First-principles data

* CrPd2Au in P4/mmm, No. 123, W_Cr, 1 in 8: PBEsol DOS near EF (about ±0.4 eV) 0.771 states/eV per atom, spin polarisation in the vicinity of the Fermi level 77.54 %, total spin magnetic moment of the cell 25.67 Bohr magnetons, largest local magnetic moment (spin contribution) 3.403 Bohr magnetons
* TiNbW4N6 in Pmm2, No. 25: vdW-DF3-opt1 DOS near EF (about ±0.4 eV) 0.408 states/eV per atom
* YSc8(110) slab in I4/mmm, No. 139, 13.8 Å film: r2SCAN theoretical band-gap energy 0.00 eV
* MgCd2ZnS4 in I-4, neutral Zn-on-Mg antisite, 32-atom cell, from the pure elements: MACE-MPA-0 (machine-learned potential) formation energy E_f 1.26 eV